At the DFT (PBEsol) level, Ca6Mg3AgAu2 (Cmmm) shows a mean bond length at the Ag site for 8-fold coordination of 3.119 Å.